r2SCAN, of the electrons alone, at long wavelengths run on arsenopyrite-type RuSbTe [P21/c] finished: optical birefringence = 0.230, refractive index (RI) = 4.462
r²SCAN run on cubic Ta₂TcMn [Fm3̄m] finished: electrical resistivity of a square nanowire 8 nm wide at 300 K (r2SCAN) = 24.9 uOhm cm
r2SCAN+rVV10 run on orthorhombic CsHBrCl [Pmmn] finished: magnetization M = 0.00 μB/atom
r²SCAN run on PmTaO4 [P21/c] finished: density = 8.26 g/cc, energy relative to competing phases = 19 meV/atom